First-principles data

Q: What does r²SCAN+rVV10 give for the reaction Hacac → C5H7O2* + H* (by C-H scission; Hacac = acetylacetone (enol)) on bare W(110) (1.13 nm² cell)?
A: The Bader charge of the reacting W atom at the transition state is 0.29 e, the Bader charge of the reacting C atom at the transition state is -0.13 e and the Bader charge of the reacting H atom at the transition state is -0.16 e.